Calculated properties

compound, case, theory, remark, thermochemical threshold energy at 0 K [eV]
gas-phase dissociative ionization e⁻ + MgCp(SiMe3) → MgCp + SiMe3⁺ + 2 e⁻, -, ωB97M-V//ωB97X-D3(BJ), not checked against measurements, 8.64
gas-phase dissociative ionization e⁻ + BMe2(tBu) → BMe(tBu) + CH3⁺ + 2 e⁻, -, CCSD(T)//ωB97X-D3(BJ), not checked against measurements, 14.19
gas-phase dissociative electron attachment e⁻ + Y(OH)(OiPr)2 → Y(OH)(OiPr)⁻ + OiPr, -, r²SCAN-D4//ωB97X-D3(BJ), not checked against measurements, 3.99
the gas-phase dissociative electron attachment e⁻ + SiCl2(NHtBu) → SiCl2⁻ + NHtBu, -, CCSD(T)//ωB97X-D3(BJ), not checked against measurements, 1.39
"ion-pair channel of gas-phase MoO₂Cl₂(thf) under electron impact, e⁻ + MoO₂Cl₂(thf) → MoO₂Cl₂⁻ + C4H8O•⁺ + e⁻", thf: tetrahydrofuran, PBE0-D3(BJ)//ωB97X-D3(BJ), not checked against measurements, 6.98
gas-phase dissociative ionization e⁻ + Co(CO)(NO)(py) → Co(NO)(py)⁺ (rearranged) + CO + 2 e⁻, py: pyridine, r²SCAN-D4//ωB97X-D3(BJ), not checked against measurements; a ground state's spin is unsure, 7.75
gas-phase dissociative electron attachment e⁻ + GeMe2(tBu) → GeMe(tBu) + CH3⁻, -, CCSD(T)//ωB97X-D3(BJ), not checked against measurements, 2.09
the gas-phase dissociative electron attachment e⁻ + Y(iPr-fmd)3 → Y(iPr-fmd)2⁻ + iPr-fmd, "iPr-fmd: N,N'-diisopropylformamidinato", ωB97M-V//ωB97X-D3(BJ), not checked against measurements; a ground state's spin is unsure, 5.51
gas-phase dissociative ionization e⁻ + MnCp(CO)(OH2) → MnCp(OH2) + CO⁺ + 2 e⁻, -, B2GP-PLYP-D3(BJ)//ωB97X-D3(BJ), not checked against measurements; a ground state's spin is unsure; spin-contaminated, 14.83
gas-phase dissociative electron attachment e⁻ + P(OH)(OiPr)2 → P(OH)(OiPr)⁻ (as loosely held pieces) + OiPr, -, PBE0-D3(BJ)//ωB97X-D3(BJ), not checked against measurements; a ground state's spin is unsure, 3.24
gas-phase dissociative ionization e⁻ + Zr(NMe2)3(SMe) → Zr(NMe2)3⁺ + SMe + 2 e⁻, -, r²SCAN-D4//ωB97X-D3(BJ), not checked against measurements, 8.87
gas-phase dissociative ionization e⁻ + PMe2(NEt2) → PMe(NEt2)⁺ + CH3 + 2 e⁻, -, CCSD(T)//ωB97X-D3(BJ), not checked against measurements, 8.93